First-principles data

SbGaSSe<sub>2</sub> in R3m, #160 was studied in PET-OMat-S+D3(BJ) (machine-learned potential) (remark: without LO-TO splitting), where its highest-frequency Γ mode without LO–TO splitting equals 390 1/cm.
Within HSE06, K2CdBr2Cl2 in C2/m (-1.5% biaxial strain in the (001) plane) is found to have a computed E<sub>g</sub>^dir of 4.761 eV, an E<sub>strained</sub> − E<sub>unstrained</sub> of 1.082 meV per atom and a ⟨σ<sub>∥</sub>⟩ (tension positive) of -0.370 GPa.
In2Al3N5 in R-3m (+1% uniaxial strain along [11-20]) was studied in PBEsol (remark: without LO-TO splitting), where its highest-frequency Γ mode without LO–TO splitting equals 712 1/cm.
In3V2NiSe6 in P-62m was studied in SOGGA, where its average DOS within approximately ±0.4 eV of the Fermi level equals 0.727 states/eV per atom, its spin polarization near E<sub>F</sub> equals 22.21 % and its largest local spin magnetic moment μ<sub>spin</sub> equals 0.879 μ_B.
weberite-type La<sub>3</sub>TaO<sub>7</sub> (-0.5% [100] uniaxial strain) was studied in PBEsol, where its lowest zone-center optical phonon frequency (negative if imaginary) equals -31.53 1/cm, its average high-frequency dielectric constant equals 4.916 and its orientationally averaged refractive index in the long-wavelength limit equals 2.217.
Within LAK, LuIn2GaN4 in P3m1 is found to have an average volume per atom of 15.4 Å3/atom.
tantalum oxide (Ta<sub>2</sub>O<sub>5</sub>) in Cmmm, #65 (ε<sub>biax</sub> = +3.6% in the (100) plane) was studied in SevenNet-0 (machine-learned potential), where its E<sub>strained</sub> − E<sub>unstrained</sub> equals 48.45 meV per atom and its ⟨σ<sub>∥</sub>⟩ (tension positive) equals 14.25 GPa.
strontium calcium molybdenum oxide (SrCaMo<sub>2</sub>O<sub>8</sub>) in I-4, #82 was studied in PBEsol, where its modulus of rigidity (Hill average) equals 34.50 GPa, its Young's modulus (Voigt–Reuss–Hill average) equals 89.88 GPa, its highest phonon frequency at q = 0 for the cell used in the calculation equals 886.4 1/cm, its formation energy referenced to the I41/a phases of CaMoO<sub>4</sub> and SrMoO<sub>4</sub> equals 7.241 meV per atom, its Hill-averaged Poisson ratio equals 0.302 and its polycrystalline longitudinal elastic wave velocity v<sub>l</sub> equals 5.167 km s⁻¹.